HgCdTeSe [#160] by HSE06 hybrid DFT => computed minimum direct band gap 0.40 eV
Cd3ZnTe4 [I-42m] by a fit to the RPA's screening (on r²SCAN's bands) => screening wavenumber 1.15 Å⁻¹
CrB-type LuGa by r2SCAN meta-GGA => volume 22 A^3/atom
Na$_2$SnSe$_3$ [#14] by r²SCAN+rVV10 => formation energy -0.9 eV/atom
Co3(AsO4)2 [P21/c] by a learned potential, at 300 K with vibrations, on a structure that the potential relaxed and DFT didn't => volume at room temperature from a machine-learned potential including vibrational effects 11.17 A^3/atom
Ag$_6$MgF$_{12}$ [#148], (21$\bar{3}$1) slab by r2SCAN meta-GGA => surface energy 0.3 J/m2
Ir$_9$In$_5$B$_4$ [#189] by r2SCAN meta-GGA => volumetric mass density 13.92 g/cc, energy above the convex hull of competing phases -18 meV per atom, energy of cohesion 5.90 eV/atom, density of states at the Fermi energy 0.34 per eV per atom
BaSF [#12] by r2SCAN meta-GGA => volumetric mass density 4.57 g/cc, energy above the convex hull of competing phases -14 meV per atom, energy of cohesion 4.90 eV/atom
BaBS$_3$ [#1] by HSE06 hybrid DFT => computed minimum direct band gap 2.53 eV
Pb$_{15}$TiO$_{17}$ [#25] by r²SCAN+rVV10 => G 22 GPa, elastic modulus 55 GPa
defect chalcopyrite HgGa$_2$Te$_4$ [#82] by r²SCAN+rVV10 => bulk elastic modulus 34 GPa
Cs$_2$TlYBr$_6$ [#225] by r²SCAN+rVV10 => volume 41 A^3/atom